DFT results

1. BiBaKSb2 (#44): r²SCAN+rVV10 mass per unit volume 5.82 g/cm3, energy above the convex hull of competing phases 29 meV per atom, cohesion energy 2.98 eV per atom, DOS at the Fermi level 0.39 per eV per atom
2. Zr3Sb (I-42m): r²SCAN+rVV10 mean atomic volume 22.9 Å^3/atom